First-principles data

Calculations on an O vacancy adjacent to a Ge-for-Y substitution in cubic yttrium(III) oxide (energetically preferred configuration in each charge state) with r²SCAN (remark: not checked against measurements) yield an algebraically smallest eigenvalue of P$_{ij}$, the elastic dipole tensor, in the +3 charge state with E$_{F}$ at the valence-band edge (positive if the crystal expands) of -10.3 eV, an elastic dipole P$_{mid}$ (intermediate eigenvalue, positive for outward expansion of the crystal), charge +3, E$_{F}$ = VBM of -6.8 eV and a largest elastic dipole eigenvalue at charge +3, Fermi energy at the valence-band maximum (positive if the lattice expands) of -2.7 eV.